Computed values

V2Pt3 in I4/mmm was studied in PET-OMat-S (machine-learned potential), where its bulk modulus equals 222 GPa.
Br1 Cl3 Pd1 Tl2 in Amm2 (under uniaxial strain of -1.6% in the [001] direction) was studied in MACE-MPA-0 (machine-learned potential), where its volume equals 34.6 Å^3/atom.
C1 N4 Nb3 V2 in P3m1 was studied in DFT (PBEsol), where its density of states N(E) averaged over approximately E_F ± 0.2 eV equals 0.385 states/eV per atom.
Within HSE06 hybrid DFT, Ca2 O3 V1 in Immm (under uniaxial strain of -1.6% in the [010] direction) is found to have a maximum phonon frequency at Γ (simulation cell) of 524.0 cm-1, a maximum site-projected spin moment of 2.409 Bohr magnetons, a strain energy per atom of 2.674 meV per atom and a uniaxial tensile stress (negative in compression) of -4.468 GPa.